{"formula": "InGaZnO₄ (amorphous, quench rate = 270 K/ps)", "case": "O atom (bonded to 1 In, 1 Ga and 2 Zn; 2.71 Å from the defect) at an O vacancy holding one H (charge +1; as H on metal; the missing O was bonded to 2 In and 2 Zn; nearest metals Zn at 1.7 Å, Zn at 2.0 Å, In at 2.1 Å, In at 3.0 Å and In at 3.5 Å)", "xc": "DFT (r2SCAN)", "remark": "such values missed their lab check; a learned potential made the glass", "nuclear quadrupole coupling constant C_Q of ¹⁷O [MHz]": 2.50, "η_Q": 0.34}